First-principles data

When a surface P atom (bonded to 3 In, and to Zn of the adsorbate; 0.3 Å below the adsorbate-free surface's top heavy atom) beside the adsorbed product of the step ZnEt2 → ZnEt* + Et* on bare InP(110) surface (adsorbate coverage of 0.68 per nm²) is calculated with r2SCAN+rVV10 (remark: the product may have lower forms), the shortest bond length P-In is 2.52 Å, the longest bond length P-In is 2.70 Å and the bond length P-Zn (to the adsorbate) is 2.24 Å.